Simulation summary

## amorphous InGaZnO4 quenched at 270 K/ps, O atom (bonded to 2 Ga and 1 Zn at 1.84 to 1.94 Å), defect-free, quenched sample 6
HSE06 on r²SCAN geometries results
remark: such values missed their lab check; a learned potential made the glass
¹⁷O QCC (C_Q): 5.72 MHz